| formula | system | method | result |
|---|---|---|---|
| the gas-phase protolysis WCl4I2 + HI → WCl3I3 + HCl | - | ωB97X-D3(BJ) | r(W–Cl) of the reacting bond in the first reactant 2.28 Å; Mayer bond index for the W-Cl bond that reacts in the first reactant 1.16; first reactant's Hirshfeld charge on tungsten 0.48 e; d(H–I) of the reacting bond in the second reactant 1.61 Å; MBO of the reacting H–I bond in reactant 2 0.99 |
| W(NH2)Cl4 + NH3 → W(NH2)2Cl3 + HCl protolysis transition state in the gas phase | S = 1/2 pathway | ωB97X-D3(BJ) | length of the W-Cl bond being cleaved 3.09 Å; W-Cl Mayer bond order (breaking bond) 0.24; length of the H-N bond being cleaved 1.74 Å; H-N Mayer bond order (breaking bond) 0.11; d(W–N) of the forming bond 2.01 Å; Mayer bond order of the forming W-N bond 0.98 |